When gaseous RhCp(PMe3) (name: (cyclopentadienyl)(trimethylphosphine)rhodium) is calculated with PBE0-D3(BJ)//ωB97X-D3(BJ) (remark: not checked against measurements), the anion vertical detachment energy is 0.90 eV.